Simulation summary

Sc2Se3 (Immm), +0.5% uniaxial strain along [010] by LAK => energy relative to the unstrained structure 0.184 meV atom⁻¹, uniaxial stress σ (positive in tension) 0.647 GPa
SbNbO4 (Cmc21), under biaxial strain of +1.6% in the (001) plane, other dimensions fixed by SG4 => energy relative to the unstrained structure 4.857 meV atom⁻¹, mean in-plane stress σ∥ (positive = tensile) 3.829 GPa
Ba2TlTaO6 (Fm-3m), +0.8% uniaxial strain along [001] by PET-OMat-S (machine-learned potential) => energy relative to the unstrained structure 0.462 meV atom⁻¹, uniaxial stress σ (positive in tension) 1.161 GPa
Li2ClI (I-42d), +3% biaxial strain in the (001) plane, other dimensions held by r2SCAN meta-GGA => energy relative to the unstrained structure 5.879 meV atom⁻¹, mean in-plane stress σ∥ (positive = tensile) 1.123 GPa
Cu2HgSiSTe2Se (Cm), shear strain of +1.2% between the [001] and [010] directions by r2SCAN+D4 => energy relative to the unstrained structure 0.292 meV atom⁻¹, stress in shear 0.324 GPa
famatinite Cu3SbS4, under biaxial strain of +2.4% in the (100) plane, other dimensions fixed by HSE06 hybrid DFT => energy relative to the unstrained structure 10.05 meV atom⁻¹, mean in-plane stress σ∥ (positive = tensile) 3.221 GPa
ZnO (F-43m), uniaxially strained by -1.6% along [110] by optB86b-vdW => energy relative to the unstrained structure 1.110 meV atom⁻¹, uniaxial stress σ (positive in tension) -1.753 GPa
AuSiAs (R3m), +1.5% uniaxial strain along [11-20] by PET-OMAD-S (machine-learned potential) => energy relative to the unstrained structure 1.199 meV atom⁻¹, uniaxial stress σ (positive in tension) 1.127 GPa
LT-ZrMo2O8, uniaxially strained by +1% along [010] by r2SCAN meta-GGA => energy relative to the unstrained structure 0.227 meV atom⁻¹, uniaxial stress σ (positive in tension) 0.402 GPa
Pb5S2Se2Te (R3m), ε = +2% along [0001], all other strain components zero by r2SCAN meta-GGA => energy relative to the unstrained structure 2.612 meV atom⁻¹, uniaxial stress σ (positive in tension) 1.426 GPa
SrCaAl2Si2O8F2 (C2), -0.75% biaxial strain in the (010) plane by r2SCAN meta-GGA => energy relative to the unstrained structure 1.098 meV atom⁻¹, mean in-plane stress σ∥ (positive = tensile) -2.140 GPa
KRb3Ag4Se4 (I4mm), shear strain of +3.6% between the [001] and [110] directions by r2SCAN meta-GGA => energy relative to the unstrained structure 1.095 meV atom⁻¹, stress in shear 0.350 GPa
CdHg5Te6 (P3m1), +1.6% uniaxial strain along [0001] by BEEF-vdW => energy relative to the unstrained structure 1.188 meV atom⁻¹, uniaxial stress σ (positive in tension) 0.654 GPa
BaYCuS3 (Cmcm), shear strain of +2.25% between the [001] and [010] directions by r2SCAN meta-GGA => energy relative to the unstrained structure 0.459 meV atom⁻¹, stress in shear 0.286 GPa
Hf3TaN4 (Pmm2), +2.25% uniaxial strain along [100] by MACE-MPA-0 (machine-learned potential) => energy relative to the unstrained structure 7.189 meV atom⁻¹, uniaxial stress σ (positive in tension) 8.880 GPa
In2AlAsSb2 (P3m1), -1% isotropic strain within the (0001) plane by GGA-PBEsol => energy relative to the unstrained structure 1.955 meV atom⁻¹, mean in-plane stress σ∥ (positive = tensile) -1.039 GPa
LiNbO3-type ZnSnO3, uniaxially strained by +1.5% along [0001] by rigid-ion Morse (force field) => energy relative to the unstrained structure 1.882 meV atom⁻¹, uniaxial stress σ (positive in tension) 3.663 GPa
GaAl2N3 (Imm2), uniaxially strained by -0.75% along [001] by MACE-MPA-0 (machine-learned potential) => energy relative to the unstrained structure 0.320 meV atom⁻¹, uniaxial stress σ (positive in tension) -1.237 GPa
Ag3TiF7 (R3m), -1% uniaxial strain along [11-20] by GGA-PBEsol => energy relative to the unstrained structure 0.132 meV atom⁻¹, uniaxial stress σ (positive in tension) -0.300 GPa
RbTcF6 (Fm-3m), +3% isotropic strain within the (110) plane by DFT-LDA => energy relative to the unstrained structure 2.776 meV atom⁻¹, mean in-plane stress σ∥ (positive = tensile) 0.595 GPa
Pb2SnS3 (Immm), +0.5% isotropic strain within the (010) plane by SG4 => energy relative to the unstrained structure 0.573 meV atom⁻¹, mean in-plane stress σ∥ (positive = tensile) 0.798 GPa
Al2NP (P3m1), -0.5% biaxial strain in the (0001) plane by PET-OMAD-S (machine-learned potential) => energy relative to the unstrained structure 0.460 meV atom⁻¹, mean in-plane stress σ∥ (positive = tensile) -0.989 GPa
SrCu2Sn2 (C2/m), +2% uniaxial strain along [001] by PET-MAD-S 1.6 (machine-learned potential) => energy relative to the unstrained structure 2.623 meV atom⁻¹, uniaxial stress σ (positive in tension) 1.878 GPa
GeSi5 (P3m1), -2.25% isotropic strain within the (0001) plane by Tersoff (force field) => energy relative to the unstrained structure 13.96 meV atom⁻¹, mean in-plane stress σ∥ (positive = tensile) -4.981 GPa